Calculated properties

compound & system & functional & remark & S 2p XPS chemical shift vs. S on the Si site (q = 0) [eV] \\
\hline
Si & nearest-neighbor S$_{\mathrm{Si}}$–S$_{\mathrm{Si}}$ pair, charge 0, atom: S with 3 Si at 2.30 to 2.31 Å, part of the defect & HSE06 ΔSCF on r2SCAN geometries & such values missed their lab check, which had only other elements; one k-point can split like atoms by about 0.3 eV; less sure, as charge may have moved towards the hole & -0.48 \\